{"formula": "bare Ru(0001)", "case": "reaction [C5H7O2]* + HfCp2Cl2 → Cl* + [C5H7O2]Hf(C5H5)2Cl* (HfCp2Cl2 = dichlorobis(cyclopentadienyl)hafnium) at a full inhibitor layer of acetylacetone (enol) (bound by Hacac → C5H7O2* + ½ H2; 2.5 per nm²), less one molecule per cell,, 1.57 nm² cell, gas at 10 Pa", "xc": "transition-state theory on optB88-vdW//r2SCAN+rVV10", "remark": "not checked against measurements; with estimated vibrations", "log10 of the rate constant of the reaction from the adsorbed state in s⁻¹ (250 °C)": 6.5}
{"formula": "baddeleyite-type HfO2", "case": "defect pair of an Y atom occupying a Hf lattice site and interstitial H, charge 0, C1 symmetry", "xc": "RPBE at r2SCAN's lattice", "bond length H-O (at the defect) [Å]": 0.982, "distance H···O (to the nearest acceptor that the defect's H faces) [Å]": 1.901}